[WC] MnPt2Al (Cmmm) (remark: not the ground state): net magnetization = 1.01 Bohr magnetons per atom
[LDA] Ni₅Cu (P6̄m2), -1.5% (0001) biaxial strain: net magnetization = 0.42 Bohr magnetons per atom
[r2SCAN] Ni₅Si (Cmmm), AFM, alternating (100) planes: net magnetization = 0.00 Bohr magnetons per atom
[WC] CoPd₃Ni₄ (I4/mmm): net magnetization = 0.69 Bohr magnetons per atom
[r2SCAN] CrNi₃S₄ (P4̄3m): net magnetization = 0.22 Bohr magnetons per atom
[optB88-vdW] IrMn₇ (Fm3̄m): net magnetization = 0.24 Bohr magnetons per atom
[HISS] RhCoNi2Pt2 (P1), on the lattice of RhCoNi2Ag2: net magnetization = 0.99 Bohr magnetons per atom
[LDA] Sc₄PtCo₂Ga (R3̄m): net magnetization = 0.00 Bohr magnetons per atom
[r2SCAN] tetragonal Mn₃Ga (remark: not the ground state): net magnetization = 1.52 Bohr magnetons per atom [measured: saturation moment per atom 0.1 μB (D0_22)]
[HSE12] MgMn₄S₃Se₂ (R3m), same cell size and shape as MgCd₄S₃Se₂: net magnetization = 2.00 Bohr magnetons per atom
[BEEF-vdW] Rb₂NiPbO₄ (P2/m): net magnetization = 0.25 Bohr magnetons per atom
[PBEsol] Co₃Pd (P6̄m2): net magnetization = 1.33 Bohr magnetons per atom
[r2SCAN] Co₂Pt₃ (R3̄m): net magnetization = 0.95 Bohr magnetons per atom
[LDA] cubic perovskite TlNiF3 (Pm-3m): net magnetization = 0.00 Bohr magnetons per atom [measured: TlNiF3 (6H, P63/mmc): saturation moment per atom 0.084 μB (77 K)]
[LDA] ordered Mg₀.₅Zn₀.₅CuO₂ (Pmm2): net magnetization = 0.00 Bohr magnetons per atom
[r2SCAN] ordered Mg₁.₅Zn₀.₅VO₄ (R3̄m), [0001] axis strained by +2.4%, remaining dimensions unchanged: net magnetization = 0.14 Bohr magnetons per atom
[PBEsol] MnFeCo₄Ga₂ (R3m), +1.2% (112̄0) biaxial strain: net magnetization = 1.14 Bohr magnetons per atom
[PBEsol+U+D3(BJ)] Li₃CuBr₆ (R3): net magnetization = 0.20 Bohr magnetons per atom
[rSCAN] BaCo₂H₆ (P6/mmm): net magnetization = 0.31 Bohr magnetons per atom
[PBEsol] Fe₂Ir₃ (C2/m), collinear up-up-down state: net magnetization = 0.20 Bohr magnetons per atom
[HSE06] WCoNi₂Al₄ (P4/mmm): net magnetization = 0.23 Bohr magnetons per atom
[r2SCAN] CuMoF₆ (P3̄) (remark: doubtful): net magnetization = 0.17 Bohr magnetons per atom
[MS2] Fe₂Mo (P6₃/mmc), +0.75% (112̄0) biaxial strain: net magnetization = 0.67 Bohr magnetons per atom
[SOGGA] Fe2Pt3Pd7 (C2/m), on the lattice of Fe2Pt3Ni7: net magnetization = 0.71 Bohr magnetons per atom